Simulation summary

compound  space group  system  method  remark  result
the reaction C2H5* → CH3CH* + H* on Al/Ru-terminated RuAl(110)  -  -  rev-vdW-DF2  -  stretched C-H bond length in the TS geometry (bond breaking) 1.57 Å; rigid-slab imaginary frequency at the first-order saddle point, given as a positive number 786 cm-1; transition-state net Bader charge of the adsorbate -0.51 e; zero-point energy correction to the forward activation energy -0.12 eV
gas-phase dissociation Zr(NMe2)3(OSiH3)⁺ → Zr(NMe2)2(OSiH3) + NMe2⁺ (rearranged)  -  -  ωB97M-V//ωB97X-D3(BJ)  not checked against measurements  reaction energy for dissociation at 0 K 2.47 eV
gaseous Hf(NMe2)3(O2CH)  -  name: tris(dimethylamido)(formato)hafnium  ωB97X-D3(BJ)  -  net Hirshfeld charge on the Hf atom 0.70 e; lowest Hirshfeld charge on a single dimethylamido ligand -0.17 e; highest charge on one dimethylamino ligand from Hirshfeld population analysis -0.12 e; Hirshfeld charge on the formate ligand -0.26 e
zinc-blende GaP  F-43m  N on P's site next to a vacancy of P, charge +3  r2SCAN meta-GGA  such values missed their lab check, which had only other elements; one k-point can split like atoms by about 0.3 eV  initial-state ΔBE(Ga 2p) vs. defect-free crystal (single atom at r = 4.6 Å from defect center) 1.45 eV; initial-state E_B(defective) − E_B(pristine) for P 2p, averaged over 4 atoms 5.0 Å from the defect center 0.59 eV; initial-state ΔBE(P 2p) vs. defect-free crystal (single atom at r = 5.7 Å from defect center) 0.55 eV
the aqueous cleavage of the Si-O bond of Si(CH3)2-O in the ring Si(CH3)2O(SiH2O) (a cluster model of a low-k organosilicate) by HF with H3O⁺  -  3 further explicit waters, etchant at 1 mol/L, its parts already together, associative path  LC-ωPBE-D3(BJ)/SMD//B3LYP-D4  this method missed its lab check; the change with temperature is unreliable  lg(k/s⁻¹) per bond from Eyring theory at 80 °C and c(preassociated etchant) = 1 mol/L 5.0
dissociation of adsorbed TiCl into adsorbed Ti and adsorbed Cl on Si/Ti-terminated Ti5Si3(0001)  -  -  harmonic transition-state theory on RPBE//rev-vdW-DF2  the program warned about an electronic state  log10 of the reverse rate constant in s⁻¹ at 300 °C, per site at unit coverages 6.7
clean InN(000-1) surface with indium adatoms in a (2×2) arrangement  -  reaction N2H4(g) → N2H3* + H* (dissociative adsorption; N2H3 goes to the In adatom and H to the N rest atom) at an adatom and the nearest rest atom (bare In and bare N), 1.30 nm² cell  transition-state theory on rev-vdW-DF2//r2SCAN+rVV10  r2SCAN+rVV10 missed its lab check on barriers  log10 k (s⁻¹) for barrier crossing from the adsorbed state, 400 °C 12.1; log10 k (s⁻¹) for barrier crossing from the adsorbed state, 550 °C 12.2; log10 k (s⁻¹) for barrier crossing from the adsorbed state, 700 °C 12.3
hydroxyl-covered anatase TiO2(001) with a terminal OH density of 4.7 × 10¹⁴ cm⁻²  -  surface O atom (bonded to H and Ti, and to Zr of the adsorbate; 0.3 Å above the adsorbate-free surface's top heavy atom) beside the adsorbed product of the step O-H* + ZrCl4 → O-ZrCl3* + HCl, coverage 0.78 per nm²  HSE06 ΔSCF on r2SCAN+rVV10 geometries  its lab check passed, but had no case like this; the real surface's full reconstruction is left out; the product may have lower forms  O 1s binding energy (referenced to the vacuum level of the adsorbate-free surface, calibrated to one measured line) 537.64 eV; O 1s BE shift from the substrate signal 1.88 eV
Cu3Al  Pmmn  free-standing 0.74 nm diameter [001] nanowire, with the a axis shorter than b, 16 atoms per repeat, as Al4Cu12  RPBE on rescaled r2SCAN geometries  this method missed its lab check on elements' work functions  work function Φ 4.32 eV
hydroxylated m-ZrO2(-111) slab with 4.5 bridge-bonded OH per nm² of surface  -  C atom (bonded to H, 2 C and Hf; C-C 1.41 to 1.42 Å, C-Hf 2.53 Å; one of 5 alike) of intact adsorbed HfCp2Cl2, coverage 0.75 per nm²  r2SCAN on r2SCAN+rVV10 geometries  partly dissociated, with a bond stretched by over 18%; at best metastable, as a reacted form is lower; a bond of the surface opens  initial-state Bader charge of C (no core hole) -0.17 e; final-state Bader charge of C, including the core-hole charge -1.28 e; adsorbate Bader electron gain in the core-hole state (overstates charge transfer) 0.17; spread of the C 1s initial-state shifts across like atoms (highest minus lowest) 0.30 eV
oxygen vacancy with incorporated fluorine near the interface of amorphous SiO2 on amorphous InGaZnO4, model 2  -  6.6 Å into the amorphous InGaZnO4 from interface 1  HSE06 hybrid DFT  one site in one model; a nearby site is lower; a lower state of another sort isn't counted; a lower structure may be missing; not checked against measurements  E_b(F) referenced to F interstitial 7.0 Å inside a-InGaZnO4, bound > 0, E_F = E_V of a-InGaZnO4 2.86 eV
Sc(Me-amd)3 adsorbed on Al/Sc-terminated Al3Sc(111)  -  Me-amd: N,N'-dimethylacetamidinate  detailed balance with unit sticking on r2SCAN+rVV10//rev-vdW-DF2  the same calculation in rev-vdW-DF2 missed its lab check on binding energies  log10(k_d/s⁻¹) for desorption at 200 °C -5.7; log10(k_d/s⁻¹) for desorption at 300 °C -0.8; log10(k_d/s⁻¹) for desorption at 400 °C 2.6
P21/c monoclinic ZrO2 with cation-site La (3.12%) and anion-site H (1.56%)  -  stress-free, one quasi-random Zr31LaO63H cell  r2SCAN meta-GGA  -  average low-frequency dielectric constant at constant strain 20.5; smallest principal component of the clamped static dielectric tensor 16.9; second-largest principal static permittivity at constant strain 21.5; largest principal static dielectric constant at fixed strain 23.0
pristine Cu2O(111)  -  ordered monolayer of the carboxylic acid C7HF5O2 (R-COOH → RCOO* + H*, R = pentafluorophenyl, H* on a surface anion), 3.23 molecules per nm², 2 per cell  BEEF-vdW on rev-vdW-DF2 geometries  not checked against measurements; a non-stoichiometric surface may be more stable; includes a rearrangement of the surface  ΔE_rxn per molecule (vs uncoated surface + gas, negative if favourable) -1.85 eV
SiH4(ads) → SiH3(ads) + H(ads) over Cl-precovered (8.2 per nm²) Ru/Si-terminated RuSi(110) of the CsCl type  -  0.97 nm² cell  RPBE//rev-vdW-DF2  the layer has a lower arrangement that the search missed; the surface itself rearranges; the layer rearranges into a higher form than its reference, and a lower one may exist; the search may have missed a lower arrangement of the layer; any barrier to entering the layer is left out  energy of the activated complex relative to the reactant in the gas phase 0.73 eV
amorphous oxide with a metal composition of In:Ga:Zn = 2:1:3  -  O atom (bonded to 1 Ga and 3 Zn; 3.50 Å from the defect) at interstitial H (charge -1; as H on metal; nearest metals Zn at 1.6 Å, In at 1.9 Å, Zn at 2.4 Å, Zn at 2.5 Å and Ga at 2.9 Å)  HSE06 on r2SCAN geometries  such values missed their lab check; a learned potential made the glass; usually not the lowest form at this charge  ¹⁷O QCC (C_Q) 2.43 MHz
BiSbTe3  P2/m  Au interstitial defect (Au_i), an ordered alloy, with the pure elements as reservoirs  rev-vdW-DF2 with HSE06 band edges  an unsure finite-size correction; a lower state may be missing; not checked against measurements  formation energy (E_F = E_g/2) 0.85 eV; thermodynamically stable charge state at E_F = E_VBM + E_g/2 1 e
amorphous Ga2O3  -  Ga atom (bonded to 4 O at 1.85 to 1.87 Å), defect-free, quenched sample 6  HSE06 on r2SCAN geometries  such values missed their lab check; a learned potential made the glass; the sign means little, as η is near 1  ⁷¹Ga C_Q -18.9 MHz
GaN  -  Zn-Mn pair (Zn_Ga–Mn_Ga), charge 0, spin 3/2, about Cs symmetry, nucleus: Ga with 4 N at 1.94 to 1.95 Å, 3.22 Å from the atom with the most spin, mean of 2 alike  HSE06 hybrid DFT  the isotropic part lacks core polarization  ⁶⁹Ga principal hyperfine coupling constant (smallest in magnitude) 16.5 MHz; middle principal value of A(⁶⁹Ga) by magnitude 17.6 MHz; ⁶⁹Ga A-tensor eigenvalue of largest magnitude 21.8 MHz
CHCCHCHCHCC(ads) → CCCHCHCHCC(ads) + H(ads) on the Rh(100) surface  -  -  RPBE//rev-vdW-DF2  not checked against measurements  ΔE of reaction with adsorbates at infinite separation 0.34 eV
fluorinated (111) surface of cubic bixbyite Y2O3 with 3.1 bridging F atoms per nm²  -  C atom (in C2H5S; bonded to 2 H, C and S) of reacted EtSH (split into C2H5S (on Y) and H (on O)), coverage 0.52 per nm²  r2SCAN ΔSCF on r2SCAN+rVV10 geometries  not checked against measurements; other products may be lower  C 1s core-level shift vs. C bonded to 2 H, C and S in gas-phase EtSH -1.55 eV; initial-state part of the C 1s shift (relative to C bonded to 2 H, C and S in gaseous EtSH) -0.26 eV; final-state (screening) part of the C 1s shift (relative to C bonded to 2 H, C and S in gaseous EtSH) -1.29 eV
amorphous oxide with a metal composition of In:Ga:Zn = 4:1:1  -  In atom (bonded to 5 O; 3.90 Å from the defect) at an O vacancy with one H 3.6 Å away (charge -1; as H on metal; the missing O was bonded to 2 In, 1 Ga and 1 Zn; the metals nearest to the vacant site are Zn at 1.8 Å, In at 1.8 Å, Zn at 2.5 Å, In at 2.7 Å and In at 3.5 Å)  r2SCAN meta-GGA  such values missed their lab check, which had only other elements; a learned potential made the glass; it may ionize in a larger cell; metals trap two of the electrons, and in HSE06 such forms are almost never as stable as charge +1  ¹¹⁵In quadrupole coupling C_Q (eQV_zz/h) -221 MHz; EFG tensor asymmetry 0.44
diffusion of Zn along the (11-21)[1-100] symmetric tilt GB in hcp Ru  -  -  DFT (PBEsol)  the same calculation in r2SCAN missed its lab check  segregation energy from the Ru lattice interior, most stable bulk site as reference (negative = stable segregation) -0.62 eV
WC  P-6m2  free-standing 1.28 nm thick (0001) film, 9 atomic layers, both faces W-terminated, with 6.8 O atoms/nm² adsorbed in an ordered layer on the top face, 300 K, current along [11-20], by projection on atomic spheres  r2SCAN meta-GGA  -  fraction of the ballistic conductance carried by the adsorbed O atoms 2.0 %; G_layer/G_total (ballistic, layer 1 from the top, W) 23.4 %; G_layer/G_total (ballistic, layer 2 from the top, C) 2.0 %; G_layer/G_total (ballistic, layer 3 from the top, W) 12.0 %; G_layer/G_total (ballistic, layer 4 from the top, C) 0.8 %; G_layer/G_total (ballistic, layer 5 from the top, W) 11.9 %
rutile SnO2  P42/mnm  substitutional Y impurity at the Sn site (Y_Sn), net spin 1 μB at charge 0 and 0 μB at charge -1  HISS + one-dimensional multiphonon theory with HSE06 coupling  other routes probably dominate; such values missed their lab check badly, and real capture can be far faster  direct non-radiative multiphonon capture cross-section for electrons at 300 K, defect initially in charge state 0 8.2e-24 cm²
H-saturated Si(100)-2×1 (two H per dimer, one on each Si)  -  band of the wag of CH2 bonded to C and N (mixed with the umbrella of CH3 bonded to C; 3 modes per cell) at the reacting site after the step Si-H* + Hf(NEtMe)4 → Si-Hf(NEtMe)3* + HNEtMe, 1.2 nm² cell  rev-vdW-DF2  not checked against measurements; the product may have lower forms  infrared intensity per cell for polarization perpendicular to the surface 4.2 km/mol
(101) surface of α-cristobalite SiO2 with 4.9 Q³ silanols per nm²  -  reaction O-B(OMe)2* + H2O → O-B(OH)(OMe)* + MeOH (co-reactant's ligand exchange; following O-H* + B(OMe)3 → O-B(OMe)2* + MeOH; the grafted B is bonded to one O of the surface), 1.63 nm² cell  r2SCAN+rVV10  -  TS bond length of the new B-O bond 1.52 Å; H-O distance at the transition state (a bond that the reaction forms, shorter of two) 1.16 Å; H-O distance at the transition state (a bond that the reaction forms, longer of two) 1.27 Å; transition-state O-H bond length, shorter of the two bonds broken 1.15 Å; transition-state O-H bond length, longer of the two bonds broken 1.28 Å; saddle-point distance R(B···O) of the bond broken in the reaction 1.60 Å
amorphous In-Ga-Zn oxide (In:Ga:Zn = 5:1:3)  -  In atom (neighbours O at 2.12, 2.12, 2.16, 2.19, 2.33 and 2.46 Å; nearest metal Zn at 3.23 Å; 3.67 Å from the defect) at interstitial H (charge +1; as a hydroxyl; nearest metals Ga at 2.3 Å, In at 2.5 Å, Ga at 2.8 Å, In at 2.9 Å and Zn at 3.0 Å)  r2SCAN meta-GGA  such values missed their lab check, which had only other elements; a learned potential made the glass; includes a lasting rearrangement of the glass  ¹¹⁵In quadrupole coupling C_Q (eQV_zz/h) 219 MHz; EFG tensor asymmetry 0.74
amorphous In-Zn oxide (In:Zn = 1:2)  -  O atom (bonded to 1 In and 3 Zn; 3.24 Å from the defect) at interstitial H (charge -1; as a hydroxyl; nearest metals Zn at 2.4 Å, Zn at 2.5 Å, In at 2.9 Å, Zn at 3.0 Å and In at 3.1 Å)  r2SCAN meta-GGA  such values missed their lab check; a learned potential made the glass; it may ionize in a larger cell; metals trap two of the electrons, and in HSE06 such forms are almost never as stable as charge +1; includes a lasting rearrangement of the glass  ¹⁷O QCC (C_Q) 0.57 MHz; EFG tensor asymmetry 0.89
initially bare ZrN(100), after replacing 9.5 N per nm² by 2 O each  -  removal of one surface atom as ZrO2(g), 0.84 nm² cell  rev-vdW-DF2//r2SCAN+rVV10  not checked against measurements; a rebuilt layer, which a real surface needn't reach; an upper bound; the slab may be too thin  minimum removal energy over the sites sampled, any ligands coming from the surface 8.47 eV
2H-WSe2  P63/mmc  N on Se's site, 2H polytype, at the measured lattice, charge 0, C3v symmetry, local vibrational mode: the 3rd highest of 3, mostly of atoms other than the defect's N, in a phonon gap  RPBE  its lab check passed, but had no case like this  mode frequency (harmonic) 157 cm-1
the gas-phase reaction MoO2Br2 + Si(NH2)4 → MoO2(NH2)Br + SiBr(NH2)3  -  second reactant: a molecular model of an amino group; surface modeled: silicon nitride  CCSD(T)//ωB97X-D3(BJ)  not checked against measurements; the pair has a much lower bound form, so the molecule may stay on the site instead  ΔH_rxn at 298 K 14.5 kJ mol⁻¹